Formula & Symmetry & System & Functional & Remark & Result \\
\hline
CdPbSTe & #160 & - & DFT-r2SCAN & - & volume 27.2 Å^3/atom \\
FePt$_{2}$Ni$_{5}$ & #123 & - & PET-OMat-S (machine-learned potential) & - & C44 126.5 GPa; Poisson's ratio from the Hill-averaged bulk and shear moduli 0.207; longitudinal wave velocity of the polycrystalline aggregate 4.530 km s⁻¹; v$_{t}$ (polycrystal) 2.754 km s⁻¹; θ$_{D}$^el 393.6 K \\
NaScPd$_{6}$O$_{8}$ & #200 & - & WC & doubtful: it includes the strain energy of another functional's geometry & E$_{form}$ -1.09 eV/atom \\
MnSbO$_{3}$ & #160 & -3% biaxial strain in the (0001) plane & revTPSS & - & net magnetic moment μ 0.80 μ_B/atom \\
Hf$_{5}$NbN$_{6}$ & #12 & -1.5% biaxial strain in the (001) plane & DFT (LDA) & - & density of electronic states g(E) within roughly 0.4 eV on either side of the Fermi level 0.295 states/eV per atom \\
Sb$_{4}$SeTe$_{5}$ & #1 & -0.5% biaxial strain in the (010) plane & DFT-HSE06 & - & calculated min. direct gap 0.333 eV \\
PbSnSSe & #123 & - & DFT-r2SCAN & - & volume 27.0 Å^3/atom \\
Hf$_{5}$Si$_{3}$ & #193 & on the lattice of Ti5Si3 & DFT (LDA) & - & density of electronic states g(E) within roughly 0.4 eV on either side of the Fermi level 0.376 states/eV per atom \\